Crystal  Symmetry  System  Theory  Ionisation energy [eV]
GeSc2SeTe3  Imm2  (010) surface, 8.7 Å film  HSE06 hybrid DFT  4.80